Computed values

rhombohedral CaGeTe2 (space group R-3m, rhombohedral), external pressure of 2 GPa by DFT (LDA) → calculated electronic band gap 1.34 eV
tetragonal Au2Pd2SnSb (space group I4mm, tetragonal) by DFT-PBEsol (remark: without LO-TO splitting) → highest Γ-point phonon frequency 170 cm-1
trigonal ordered HgS0.875Se0.125 (space group P3m1, trigonal) by PET-MAD-S 1.6 (machine-learned potential) → lowest zone-center optical phonon frequency (negative if imaginary) 12.19 cm-1
hexagonal La2GaAl2Ge (space group P-6m2, hexagonal) by SevenNet-0 (machine-learned potential) → cell volume per atom 24.2 Å³ per atom
trigonal BaMgNa2V2O8 (space group P-3, trigonal) by DFT-r2SCAN (remark: doubtful) → CBM effective mass 4.73 m_e
tetragonal MoCo3Al2 (space group P4/mmm, tetragonal) by DFT-HSE06 → calculated electronic band gap 0.00 eV
hexagonal BaAgP (space group P63/mmc, hexagonal) by PET-OMAD-S (machine-learned potential) → C44 29.13 GPa, Poisson's ratio (Voigt–Reuss–Hill average) 0.254, vL (polycrystal) 3.967 km s⁻¹, polycrystalline transverse sound velocity 2.280 km s⁻¹, θD from elastic constants 257.1 K
SnGeSb2S5 (space group R3m) by DFT (LDA) → formation energy from the elements -0.48 eV per atom
tetragonal Sc3GaAlN5 (space group I4mm, tetragonal) by DFT-HSE06 (remark: without LO-TO splitting) → highest Γ-point phonon frequency 799 cm-1
rhombohedral TaW6 (space group R-3m, rhombohedral) by MACE-MPA-0 (machine-learned potential) (remark: without LO-TO splitting) → highest Γ-point phonon frequency 193 cm-1
tetragonal Ti3Nb2Au (space group P4/mmm, tetragonal) by DFT-PBEsol (remark: doubtful: the average over energy may be far from the value at the Fermi level itself, and can even change the other way) → density of electronic states g(E) within roughly 0.2 eV on either side of the Fermi level 1.342 states/eV per atom
delafossite AgAlO2 (space group R-3m) by DFT-PBEsol (remark: doubtful: the k-mesh, or the interpolation on it, may be too coarse) → linear expansion coefficient α∥c at room temperature 3.550 ppm/°C
cubic Pt7Sb (space group Fm-3m, cubic) by rMS-RPBEl → cell volume per atom 15.6 Å³ per atom
tetragonal KRbRuO2Cl4 (space group I-4m2, tetragonal) by DFT-PBEsol (remark: doubtful) → CBM effective mass 9.32 m_e
trigonal GaAlTeS (space group P3m1, trigonal), (0001) in-plane biaxial strain of -0.8% by DD-r2SCANH → calculated Eg (direct) 1.956 eV
FePd2Cu (space group P4/mmm), +0.75% uniaxial strain along [001] by DFT-r2SCAN → cell volume per atom 13.5 Å³ per atom
orthorhombic LiCuIn2Te2Se2 (space group Fmm2, orthorhombic) by TASK → calculated electronic band gap 0.85 eV
orthorhombic MgCd2ZnTe4 (space group Pmm2, orthorhombic) by PET-MAD-S 1.6 (machine-learned potential) → formation energy from the elements -0.71 eV per atom
InTaO4 (space group P21/c) by DFT-PBEsol → average high-frequency dielectric constant 5.144, zero-frequency electronic refractive index (directional average) 2.268
trigonal HfZrN (space group P3m1, trigonal) by DFT-r2SCAN → formation energy from the elements -1.35 eV per atom
tetragonal ordered In0.5Al0.5Sb (space group P-4m2, tetragonal), (001) in-plane biaxial strain of -0.8% by PET-MAD-S 1.6+D3(BJ) (machine-learned potential) → cell volume per atom 31.4 Å³ per atom
monoclinic barium yttrium tantalate (space group C2/m, monoclinic) by WC (remark: without LO-TO splitting) → highest Γ-point phonon frequency 810 cm-1
hexagonal LaScGa4 (space group P6/mmm, hexagonal) by DFT-HSE06 → bulk elastic modulus 77 GPa
tetragonal HgCd2S2Se (space group I-4m2, tetragonal) by DFT-PBEsol → C33 68.92 GPa, C44 23.61 GPa, Poisson's ratio (Voigt–Reuss–Hill average) 0.372, vL (polycrystal) 3.633 km s⁻¹, polycrystalline transverse sound velocity 1.641 km s⁻¹, θD from elastic constants 185.6 K